Simulation summary

Task: estimate the B3PW91 result for CuCd2ScTe4 (space group Ama2) (remark: doubtful: it includes the strain energy of another functional's geometry).
Answer: energy relative to the I-42m order 12.19 meV/atom

Task: estimate the BEEF-vdW result for Cu<sub>3</sub>SnO<sub>4</sub> (space group Pc, #7) (remark: doubtful: it includes the strain energy of another functional's geometry).
Answer: energy relative to the I-42m order 21.14 meV/atom

Task: estimate the r2SCAN+rVV10 result for CrZn<sub>2</sub>S<sub>4</sub> (space group Ama2, #40) (remark: doubtful: it includes the strain energy of another functional's geometry).
Answer: energy relative to the I-42m order 132.4 meV/atom

Q: What does DFT-LDA give for Zn<sub>2</sub>AgMgSe<sub>4</sub> (space group C2, #5) (remark: doubtful: it includes the strain energy of another functional's geometry)?
A: The energy relative to the I-42m order is -1.738 meV/atom.

Q: What does DFT (PBEsol) give for MgHg2ZnSe4 (space group Ama2)?
A: The energy relative to the I-42m order is 9.716 meV/atom.

Task: estimate the DFT (PBEsol) result for HgBeGe<sub>2</sub>As<sub>4</sub> (space group Ama2, #40).
Answer: energy relative to the I-42m order 5.064 meV/atom

Q: What does WC give for Mg<sub>4</sub>SSe<sub>2</sub>Te (space group Aem2, #39) (remark: doubtful: it includes the strain energy of another functional's geometry)?
A: The energy relative to the I-42m order is 5.646 meV/atom.

Q: What does TM give for MgCdHg2Se4 (space group Amm2) (remark: doubtful: it includes the strain energy of another functional's geometry)?
A: The energy relative to the I-42m order is 1.096 meV/atom.

Q: What does r2SCAN meta-GGA give for SnCdAg<sub>2</sub>Se<sub>4</sub> (space group I-4, #82)?
A: The energy relative to the I-42m order is -7.127 meV/atom.

Task: estimate the optPBE-vdW result for In4AsSb3 (space group Pc) (remark: doubtful: it includes the strain energy of another functional's geometry).
Answer: energy relative to the I-42m order 1.709 meV/atom

Task: estimate the r2SCAN meta-GGA result for SnIn<sub>2</sub>ZnP<sub>4</sub> (space group Pmm2, #25).
Answer: energy relative to the I-42m order 28.30 meV/atom

Q: What does WC give for Cu2CdGeS4 (space group C2) (remark: doubtful: it includes the strain energy of another functional's geometry)?
A: The energy relative to the I-42m order is 15.87 meV/atom.

Q: What does HSE06 hybrid DFT give for Bi<sub>4</sub>Mg<sub>2</sub>CaSrCs<sub>4</sub> (space group C2, #5) (remark: doubtful: it includes the strain energy of another functional's geometry)?
A: The energy relative to the I-42m order is -9.103 meV/atom.

Task: estimate the SCAN result for HfTl<sub>2</sub>MgTe<sub>4</sub> (space group P4<sub>2</sub>/mcm, #132) (remark: doubtful: it includes the strain energy of another functional's geometry).
Answer: energy relative to the I-42m order 99.62 meV/atom

Q: What does HSE06 hybrid DFT give for GaHg<sub>2</sub>NaS<sub>4</sub> (space group C2, #5) (remark: doubtful: it includes the strain energy of another functional's geometry)?
A: The energy relative to the I-42m order is 23.56 meV/atom.

Q: What does HSE06 hybrid DFT give for Cu2MgCl4 (space group C2) (remark: doubtful: it includes the strain energy of another functional's geometry)?
A: The energy relative to the I-42m order is -0.339 meV/atom.

Q: What does HSE06 hybrid DFT give for NaZn2AlSe4 (space group Aem2) (remark: doubtful: it includes the strain energy of another functional's geometry)?
A: The energy relative to the I-42m order is 23.88 meV/atom.

Q: What does HSE06 hybrid DFT give for Hg<sub>3</sub>CdS<sub>4</sub> (space group Pc, #7)?
A: The energy relative to the I-42m order is -0.274 meV/atom.

Q: What does HSE06 hybrid DFT give for Ga<sub>2</sub>MgSiAs<sub>4</sub> (space group Ama2, #40)?
A: The energy relative to the I-42m order is 42.47 meV/atom.

Q: What does HSE06 hybrid DFT give for Sn<sub>3</sub>PdP<sub>4</sub> (space group Pmm2, #25) (remark: doubtful: it includes the strain energy of another functional's geometry)?
A: The energy relative to the I-42m order is 69.89 meV/atom.

Q: What does BLYP give for Cu3SbSe4 (space group Pc) (remark: doubtful: it includes the strain energy of another functional's geometry)?
A: The energy relative to the I-42m order is 39.54 meV/atom.

Task: estimate the r2SCAN meta-GGA result for PbCdTl<sub>2</sub>S<sub>4</sub> (space group P4/nbm, #125).
Answer: energy relative to the I-42m order 3.663 meV/atom

Task: estimate the HSE06 hybrid DFT result for AlZn<sub>2</sub>CuTe<sub>4</sub> (space group Aem2, #39).
Answer: energy relative to the I-42m order 12.17 meV/atom

Q: What does HSE06 hybrid DFT give for HgLi<sub>2</sub>SiSe<sub>4</sub> (space group Aem2, #39)?
A: The energy relative to the I-42m order is 4.695 meV/atom.